Formula  Symmetry  Case  Functional  Remark  Result
HgAgSI  Pmma, No. 51  substitutional Se impurity at the I site (6-fold site), 1/8 substitution  r²SCAN  -  total spin magnetic moment of the cell 0.998 Bohr magnetons; largest atomic spin magnetic moment 0.310 Bohr magnetons
cotunnite HfO2  Pnma  Au substituting for Hf, 1 in 8  r²SCAN  -  total spin magnetic moment of the cell 1 Bohr magnetons; largest atomic spin magnetic moment 0.307 Bohr magnetons
wurtzite cadmium(II) selenide  P6₃mc, No. 186  substitutional Ti impurity at the Cd site, x_Ti = 5.56%  AM05  doubtful: the moment doesn't fit the electron count, so bands are partly filled on this k-mesh  total spin magnetic moment of the cell 1.75 Bohr magnetons; largest atomic spin magnetic moment 1.378 Bohr magnetons
monoclinic hafnium molybdate  C2/c, No. 15  substitutional vanadium impurity at the Mo site, 1/8 substitution  PBEsol  -  total spin magnetic moment of the cell 1 Bohr magnetons; largest atomic spin magnetic moment 0.448 Bohr magnetons
AuNa₃O₂  P4₂/mnm, No. 136  substitutional Cd impurity at the Au site, 1/8 substitution  PBEsol  -  total spin magnetic moment of the cell 1 Bohr magnetons; largest atomic spin magnetic moment 0.127 Bohr magnetons
GaIn₆NAs₆  Cm, No. 8  neutral vacant In site (site 5 of 6), 42-site supercell  r²SCAN  doubtful  total spin magnetic moment of the cell 0.375 Bohr magnetons; largest atomic spin magnetic moment 0.100 Bohr magnetons
Au3TaSe4  P-43m  neutral Se-on-Au antisite, 32-atom cell  r²SCAN  -  total spin magnetic moment of the cell 1 Bohr magnetons; largest atomic spin magnetic moment 0.295 Bohr magnetons
NaAlPO4F  C2/c  neutral F vacancy, 48-atom cell  TM  -  total spin magnetic moment of the cell 1 Bohr magnetons; largest atomic spin magnetic moment 0.070 Bohr magnetons
K2MgCl2I2  I4/mmm  neutral K vacancy, 35-atom cell  PBEsol  doubtful: the moment doesn't fit the electron count, so bands are partly filled on this k-mesh  total spin magnetic moment of the cell 0.857 Bohr magnetons; largest atomic spin magnetic moment 0.086 Bohr magnetons
ZnCd₄Mg₃O₈  Pmm2, No. 25  neutral vacant Mg site (site 2 of 2), 32-site supercell  N12  -  total spin magnetic moment of the cell 1.964 Bohr magnetons; largest atomic spin magnetic moment 0.212 Bohr magnetons
GaMn₈Zr₃  P3m1, No. 156  neutral vacant Mn site (next to 6 Mn), 36-site supercell  HISS  doubtful  total spin magnetic moment of the cell 69.86 Bohr magnetons
wurtzite-derived beryllium silicon nitride  -  substitutional Ag impurity at the Si site, 1/8 substitution  TASK  -  total spin magnetic moment of the cell 3 Bohr magnetons; largest atomic spin magnetic moment 0.647 Bohr magnetons
GeSi₂  P6₃/mmc, No. 194  substitutional P impurity at the Si site (next to 4 Si), 1/24 substitution  r²SCAN  doubtful  total spin magnetic moment of the cell 0.250 Bohr magnetons; largest atomic spin magnetic moment 0.018 Bohr magnetons
Ac₃O₄I  P4/mmm, No. 123  substitutional Te impurity at the I site, 1/4 substitution  LDA  doubtful: the moment doesn't fit the electron count, so bands are partly filled on this k-mesh  total spin magnetic moment of the cell 0.800 Bohr magnetons; largest atomic spin magnetic moment 0.192 Bohr magnetons
Bi₂Sr₄O  P2₁/m, No. 11  neutral Bi self-interstitial, 28-site supercell  r2SCAN+D3(BJ)-ATM  -  total spin magnetic moment of the cell 1 Bohr magnetons; largest atomic spin magnetic moment 0.204 Bohr magnetons
Zn3V2O8  Cmce  Au substituting for Zn (site 2 of 2), 1 in 6  PBEsol  -  total spin magnetic moment of the cell 1 Bohr magnetons; largest atomic spin magnetic moment 0.442 Bohr magnetons